First-principles data

According to r2SCAN, V3Re3OsGe (R-3m) has a magnetic moment per atom of 0.00 μB/atom.

At the derived from HSE06, and from the study of a defect (r2SCAN, against HSE06's band edges) level, a Na atom occupying a Mg lattice site (Na_Mg) in triclinic lithium magnesium aluminum telluride LiMg₁₅Al₂Te₁₈ (P1̄) shows an energy distance of the dopant acceptor level from the valence or conduction band edge, whichever is closer of 1.44 eV.

According to r2SCAN, HfTi2C2As (P63/mmc) has a ρ of 7.92 g cm⁻³, an energy relative to competing phases of -5 meV per atom, an E_coh per atom of 6.69 eV/atom and an electronic density of states at the Fermi level N(E_F) of 0.41 per eV per atom.

According to r2SCAN+rVV10, tetragonal potassium chromium phosphide KCrP (P4/nmm) (remark: the magnetic order is undecided) has a magnetic moment per atom of 0.86 μB/atom.

According to r2SCAN+rVV10, monoclinic ordered MgSe₀.₅S₁.₅ (P2₁) has a ρ of 3.15 g cm⁻³, an energy relative to competing phases of 43 meV per atom and an E_coh per atom of 3.69 eV/atom.

According to r2SCAN, tetragonal barium silver arsenide Ba₂Ag₆As₅ (I4/mmm) has a ΔE_f of -0.43 eV/atom.

At the r2SCAN level, orthorhombic Al₃ZnK₂Cs₂Si₄ (Cmm2) shows a ΔE_f of -0.08 eV/atom.

According to r2SCAN, tetragonal NaTaPd₅ intermetallic (P4/mmm) has a ρ of 9.38 g cm⁻³, an E_coh per atom of 4.41 eV/atom and an electronic density of states at the Fermi level N(E_F) of 0.591 per eV per atom.

According to r2SCAN, a neutral N vacancy in ZnB6N6 (P-1) has a change in net spin moment caused by a single vacancy of 0.50 Bohr magnetons.

According to r2SCAN+rVV10, monoclinic scandium sulfide Sc₂S₃ (P2₁/m) has a ρ of 2.92 g cm⁻³ and an E_coh per atom of 5.70 eV/atom. When Sc2S3 (Fddd) is measured, the density is 2.897 g/cm³ (pycnometry) and the cohesive energy is 5.71 eV per atom (heats of formation).

At the r2SCAN level, a neutral vacancy on the O sublattice (v_O) in triclinic V₅Zn₆Li₆SbO₂₄ (P1) shows a change in net spin moment caused by a single vacancy of 0.00 Bohr magnetons.

According to r2SCAN+rVV10, hexagonal barium tin telluride Ba₃SnTe₅ (P6₃) has a ρ of 5.66 g cm⁻³, an E_coh per atom of 3.97 eV/atom and an electronic density of states at the Fermi level N(E_F) of 0.472 per eV per atom.

According to r2SCAN, monoclinic calcium magnesium nitride Ca₅Mg₄N₆ (P2₁/c) has a shear modulus G of 47 GPa and a Young's modulus (Y) of 119 GPa.

According to r2SCAN, Mn5Co6Si (Immm) has a mean atomic volume of 11.3 Å³ per atom.

At the HSE06 level, hexagonal lithium calcium hydride LiCaH₃ (P6₃/mmc) shows a calculated direct band gap of 4.07 eV.

According to HSE06, KTlIn6Ga4O16 (P2/m) has a calculated E_gap of 2.22 eV.

According to HSE06, orthorhombic magnesium zinc beryllium fluoride MgZnBeF₆ (Pna2₁) has a calculated direct band gap of 7.55 eV, a ρ of 3.55 g cm⁻³ and an energy relative to competing phases of 99 meV per atom.

According to r2SCAN, SrO (Pm-3m) has a magnetic moment per atom of 0.00 μB/atom.

At the r2SCAN+U ΔSCF, scaled to measurement level, rhombohedral YLaI₂Cl₄ (R32) shows an est. first 4f-to-5d transition energy of Ce(III) in absorption of 3.19 eV.

According to r2SCAN+rVV10, rhombohedral SrThBi₂ intermetallic (R3̄m) has a ΔE_f of -1.02 eV/atom.

At the r2SCAN level, SrYScO4 (Pnma) shows a ΔE_f of -3.61 eV/atom.

At the a learned potential, on a structure that the potential relaxed and DFT didn't level, orthorhombic yttrium tungsten nitride YWN₃ (Iba2) shows an equilibrium volume V_0 from ML force field relaxation only (no DFT relaxation) of 13.25 Å³ per atom, a MLFF formation energy E_form of the MLFF-optimised structure without DFT re-optimisation of -0.986 eV/atom and a ML-potential decomposition energy (negative if stable, structure relaxed by the potential and not by DFT) of 34 meV per atom.

At the r2SCAN level, the (001) surface of Ni8N (Pmma) shows a vacuum work function of 4.97 eV.

At the r2SCAN level, monoclinic barium zinc gallium nitride Ba₂ZnGa₂N₄ (P2₁/c) shows a ρ of 6.07 g cm⁻³, an energy relative to competing phases of 111 meV per atom and an E_coh per atom of 3.90 eV/atom.

At the r2SCAN level, tetragonal barium oxide Ba₃₈O₃₉ (I4/m) (remark: the magnetic order is undecided) shows a site magnetic moment (max.) of 0.23 Bohr magnetons, a saturation magnetisation μ_0M_s of 0.01 T, a Fermi-level spin polarization magnitude of 27 % and a magnetic energy difference ΔE = E_other − E_FM (lowest-energy other order) of 0.0 meV per magnetic atom.

According to PBE0, Ca2Sc2O5 (Cmcm) has a calculated direct band gap of 5.86 eV, a ρ of 3.73 g cm⁻³ and an energy relative to competing phases of 34 meV per atom.

At the r2SCAN level, calcium ferrite-type Al₂MgO₄ (Pnma) shows an elongation of the equilibrium crystal habit of 1.1, a Wulff shape flatness of 1.27, an area fraction of the dominant facet family in the Wulff shape of 36 %, an area-weighted mean surface energy from the Wulff construction of 1.52 J/m², a ΔE_f (5 nm particle) of -3.056 eV/atom and an equilibrium morphology sphericity of 0.90. Measurements on Al2MgO4 (spinel, Fd-3m) find a mean surface energy of 1.8 J/m² (surface enthalpy, derived indirectly, oxide melt solution calorimetry).

According to r2SCAN, the N interstitial (Nᵢ) in tetragonal ErScAl intermetallic (I4/mmm) (remark: 4f moments left out) has a binding energy of a single interstitial N atom of 4.27 eV, a V(host + one N atom) − V(host) of 0.9 Å3 and a Δμ_tot of the cell upon incorporation of a single N atom of 0.00 Bohr magnetons.

According to HSE06, Ag2SiTe2Se (Cmc21) has a calculated direct band gap of 1.45 eV and a calculated SOC-corrected band gap of 1.04 eV.

At the HSE06 level, Bi2BeTa2O9 (Cc) shows a calculated E_gap of 4.18 eV.

At the HSE06 level, orthorhombic GaZnOF₃ (Pmn2₁) shows a calculated direct band gap of 4.50 eV and a calculated SOC-corrected band gap of 4.50 eV.

At the r2SCAN level, monoclinic silver magnesium aluminum oxide Ag₈MgAl₇O₁₆ (C2/m) shows a mean atomic volume of 11.1 Å³ per atom.